DFT results

1. Sr2Ir3CuGa4 [P-4m2, #115], neutral B at an interstitial site, 30-atom cell: r²SCAN density of states within about 0.4 eV of the Fermi level 0.443 states/eV per atom